Computed values

HfGeSe [P4/nmm], Cl_Se center, 1 in 16; SCAN+rVV10 (remark: doubtful: it includes the strain energy of another functional's geometry); substitution energy E_sub: 0.4 eV
In₃P₂As [Pmm2], S_As center, 1 in 4; r2SCAN (remark: doubtful); substitution energy E_sub: 0.2 eV
CsLaTe₂ [R3m], Bi_Te center (site 1 of 2), 1 in 14; PET-OMat-S (machine-learned potential); substitution energy E_sub: 2.6 eV
TiMo2Al8 [Cm], Cr substituting for Mo (next to 12 Al), 1 in 10; PBEsol; substitution energy E_sub: 0.9 eV
TiRu₄Al₃ [I4/mmm], Pt_Ru center, 1 in 16; PBEsol; substitution energy E_sub: -1.3 eV
Hf₃AlN [Cmcm], Ru_Hf center (15-fold site), 1 in 18; PET-OMat-S (machine-learned potential); substitution energy E_sub: 1.3 eV
Ca₃PdAg₂ [P4/mmm], Ni_Pd center, 1 in 4; AM05 (remark: doubtful: it includes the strain energy of another functional's geometry); substitution energy E_sub: 1.9 eV
MoB [C2/c], Mg substituting for Mo, 1 in 14; PBEsol; substitution energy E_sub: 1.2 eV
cubic Mg₂Si, S_Si center, 1 in 16; vdW-DF (remark: doubtful: it includes the strain energy of another functional's geometry); substitution energy E_sub: -1.3 eV
MnRh₆Ga [Pmmm], Si_Ga center, 1 in 4; PBEsol; substitution energy E_sub: -0.4 eV
KBaSb [F4̄3m], Te_Sb center, 1 in 8; SCAN+rVV10 (remark: doubtful); substitution energy E_sub: -0.8 eV
Ag₅In [R32], Ga_In center, 1 in 4; r2SCAN; substitution energy E_sub: 0.3 eV
Zr₂Ni₁₂Si₇ [P3̄], Zn_Si center (6-fold site), 1 in 14; WC (remark: doubtful: it includes the strain energy of another functional's geometry); substitution energy E_sub: 1.0 eV
chalcopyrite CdGeAs₂ [I4̄2d], Te_As center, 1 in 16; r2SCAN; substitution energy E_sub: 0.7 eV
Ga₄Al₂PAs₅ [R3], Sb_P center, 1 in 4; PBEsol; substitution energy E_sub: 0.7 eV
Pb₃Sn₂S₃Te₂ [Cm], Se_S center (next to 5 Pb and 1 Sn), 1 in 9; r2SCAN; substitution energy E_sub: 0.0 eV
KLaSiSe₄ [P2₁], Ga_Si center, 1 in 4; PBEsol; substitution energy E_sub: 0.8 eV
Cd₅Hg₂Te₇ [Cm], Se_Te center (site 3 of 7), 1 in 21; PBEsol; substitution energy E_sub: -0.2 eV
Sc₂TiInO [P4/mmm], W_Ti center, 1 in 6; r2SCAN; substitution energy E_sub: 2.2 eV
Ta₄V₂Si₅ [C2/c], Sb_Si center (next to 3 Si, 5 Ta and 2 V), 1 in 20; BEEF-vdW (remark: doubtful: it includes the strain energy of another functional's geometry); substitution energy E_sub: 2.4 eV
BaW₄O₁₂ [Im3̄m], Ti_W center, 1 in 8; r2SCAN+SOC (remark: doubtful); substitution energy E_sub: -2.1 eV
MgAu14Cu [P4/mmm], Ag substituting for Au (site 4 of 5), 1 in 28; vdW-DF2 (remark: doubtful: it includes the strain energy of another functional's geometry); substitution energy E_sub: 0.0 eV
ZnSiO₃ [Ibam], Sn_Si center, 1 in 12; MACE-MPA-0 (machine-learned potential); substitution energy E_sub: 4.7 eV
Na₂AgP [Cmcm], Pb_Na center, 1 in 16; MS1 (remark: doubtful: it includes the strain energy of another functional's geometry); substitution energy E_sub: 1.6 eV